DFT results

According to r2SCAN on HSE06 geometries, a substitutional Pb impurity at the Hf site in baddeleyite-type HfO$_2$ (charge -1, spin 1/2, about C1 symmetry, nucleus: O with 3 Hf at 2.12 to 2.19 Å and 1 Pb at 2.30 Å, 2.3 Å from the atom with the most spin) (remark: this charge is never the stable one; in a test radical the isotropic part was over 25% off the all-electron value) has a Fermi contact hyperfine coupling a$_{iso}$ of ¹⁷O of -73.4 MHz and an anisotropic ¹⁷O hyperfine coupling constant b (A∥ = a + 2b) of -16.6 MHz.
According to DD-PBE0 on HSE06 geometries, the complex formed by a substitutional F impurity at the O site and a substitutional Ga impurity at the Zr site in baddeleyite (ZrO$_2$) (charge -1, spin 1/2, on the O site with 3 Zr at a mean 2.09 Å, about C1 symmetry, nucleus: O with 3 Zr at 2.10 to 2.20 Å and 1 Ga at 2.27 Å, 2.27 Å from the atom with the most spin) (remark: this charge is never the stable one; the sign means little, as η is near 1) has a ¹⁷O nuclear quadrupole coupling e²Qq/h of 0.63 MHz.
At the HSE06 ΔSCF on r2SCAN+rVV10 geometries level, a Cl atom (bonded to In; accepting 2 H bonds from O) of intact adsorbed InMe2Cl on α-cristobalite SiO$_2$(101) surface with 4.9 single silanol groups per nm² (coverage 0.61 × 10¹⁴ cm⁻²) (remark: its lab check passed, but had no case like this) shows a Cl 2p3/2 binding energy (referenced to the vacuum level of the adsorbate-free surface, calibrated to one measured line) of 204.03 eV.
According to rev-vdW-DF2, an ordered monolayer of the phosphonic acid C6H7O3P (R-PO(OH)2 → RPO3* + H2, R = phenyl) on bare Ir(111) surface (molecular coverage 5.24 nm⁻², 2 per periodic cell) (remark: not checked against measurements) has a substrate work function before coating of 5.78 eV.
At the rev-vdW-DF2 level, the band of the bend of OH bonded to Al (mixed with the antisymmetric Al-O stretch of OH bonded to three Al; the lower in wavenumber of 2 such; one mode per cell) on a-Al$_2$O$_3$ surface at a coverage of 7.2 OH/nm² (simulation cell of 1.1 nm²) (remark: not checked against measurements; one small patch, and a learned potential made the glass; less sure, as it couples to atoms that were held) shows an out-of-plane IR intensity per cell of 16 km/mol.